[r²SCAN ΔSCF] CuAu-I ordered InGaAs2, (Sn_In–C_As) defect complex, In and Ga in alternate (001) planes (the real alloy is mostly random), charge 0, atom: Sn with 1 C at 2.21 Å and 3 As at 2.65 to 2.67 Å, part of the defect (remark: such values missed their lab check, which had only other elements; one k-point can split like atoms by about 0.3 eV): Sn 3d core-level binding energy shift relative to substitutional Sn on the In site in charge state +1 = -0.26 eV, Sn 3d initial-state CLS vs. Sn_In (q = +1) = -0.32 eV, final-state relaxation contribution to the Sn 3d BE shift (reference: Sn on the In sublattice at charge +1) = 0.06 eV